Computed values

Al4CO4 (space group Cmc21), (010) surface by band alignment in G0W0 (on r2SCAN's bands) -> ionisation potential of the most stable crystal face from one-shot GW 9.05 eV, one-shot GW electron affinity at the most stable facet 2.78 eV
irarsite (IrAsS) (space group #198) by DFT-HSE06 -> magnetization M 0.00 μ_B/atom
Ni$_{2}$PtAl$_{3}$ (space group #65), (041) facet, NSP calculation by DFT-r2SCAN -> surface energy γ 1.84 J/m2
Lu$_{4}$Hf$_{3}$O$_{12}$ (space group #2) by DFT-HSE06 -> computed band gap 6.14 eV